Simulation summary

Task: estimate the r²SCAN+U result for rhombohedral Ce2 F4 Se1 (space group R-3m).
Answer: 2p orbital population per F atom (occupied states) 5.5 and F 2p-band center vs. VBM (occupied states) -5.56 eV

Task: estimate the r²SCAN result for Ca2ScIrO6 (space group C2/m).
Answer: volume per atom 12.0 Å³/atom

Q: What does r²SCAN+U give for cubic K2MnCl6 (potassium hexachloromanganate(IV)) (space group Fm-3m)?
A: The V_zz(K) is 0.00 ×10²¹ V/m², the V_zz(Mn) is -0.011 ×10²¹ V/m², the EFG asymmetry (Mn) is 0.00, the magnitude of the Mn quadrupole coupling constant is 0.090 MHz, the position of the highest-frequency peak in the manganese NQR spectrum is 0.027 MHz and the V_zz(Cl) is 19.2 ×10²¹ V/m².

Q: What does r²SCAN give for orthorhombic Pd1 Sc1 Y1 (space group Pnma)?
A: The average Bader volume of Y is 18.2 Å³, the average Bader volume of Sc is 13.3 Å³ and the average Bader volume of Pd is 37.2 Å³.

Q: What does r²SCAN give for tetragonal La1 Ru1 Sc2 (space group P4/mmm)?
A: The λ at the reflectance dip is 430 nm and the minimum reflectance of the dip is 43 %.

Q: What does r²SCAN+U give for Mg2CrWO6 (space group P1)?
A: The largest sphere-integrated spin magnetic moment is 2.45 μB.

Q: What does r²SCAN give for tetragonal Co2 Fe1 Si1 (space group P4/mmm)?
A: The slope of ln(magnetic moment) vs. ln(volume) is 0.65 and the bulk modulus B is 209 GPa.

Task: estimate the r²SCAN+rVV10 result for Sn3SbAs2 (space group Fmm2).
Answer: C44 19.2 GPa, C55 13.5 GPa and C66 40.7 GPa

Q: What does r²SCAN give for tetragonal Al1 Au5 Mn1 (space group P4/mmm)?
A: The magnetic moment is 0.00 μB per atom.

Q: What does r²SCAN+U give for BaMn(BO3)2 (space group R-3)?
A: The modulus of rigidity (G) is 49.0 GPa, the elastic modulus (E) is 129 GPa, the Poisson ratio (ν) is 0.31, the crystal density is 4.37 g/cm^3, the bulk modulus B is 106 GPa and the universal anisotropy index (5G_V/G_R + K_V/K_R − 6) is 3.2.

Q: What does r²SCAN+rVV10 give for monoclinic Se3 Sn1 Ti1 (space group P2_1/m)?
A: The electronic density of states N(E_F) with SO coupling is 0.23 per eV per atom.

Q: What does r²SCAN give for triclinic Ag2 F7 Zn2 (space group P-1)?
A: The magnetic moment on the silver atom is 0.31 μB.

Q: What does r²SCAN give for La2NiSnN (space group P21/m)?
A: The ε_1 at 633 nm is 4.2 and the Im(ε) at 633 nm is 13.

Q: What does r²SCAN give for Au8In2Sb (space group C2/m)?
A: The unscreened plasma frequency is 4.93 eV, the root-mean-square Fermi velocity is 8.07 ×10⁵ m/s, the resistivity–mean free path product (ρλ) is 17.5 ×10⁻¹⁶ Ω m², the ω_p,min is 4.70 eV, the plasma frequency along the direction where it is highest is 5.14 eV and the figure of merit ρλ along the optimal transport axis is 16.1 ×10⁻¹⁶ Ω m².

Q: What does r²SCAN+rVV10 give for tetragonal Co1 Mn1 Te2 (space group P-4m2)?
A: The C11 is 54.1 GPa, the C12 is 3.5 GPa, the C13 is 10.3 GPa, the C33 is 30.6 GPa, the C44 is 13.6 GPa and the C66 is 18.7 GPa.

Task: estimate the r²SCAN result for hexagonal Al1 C2 Hf1 Ta2 (space group P6_3/mmc).
Answer: L* value 75, a* value 3, CIELAB b* 3 and CIE 1976 a,b chroma 4